Calculated properties

ordered Sn₀.₄₃₇₅Ge₀.₄₃₇₅Si₀.₁₂₅ (space group No. 156), -3% biaxial strain in the (10-10) plane, other dimensions held | r2SCAN meta-GGA | mean distance to the nearest neighbour: 2.497 Å | shortest distance from Si to its first shell of neighbours: 2.344 Å | longest distance from Si to its first shell of neighbours: 2.573 Å
GaAl₃AsSb₃ (space group No. 156) | DFT (PBEsol) | volume: 27.7 Å³/atom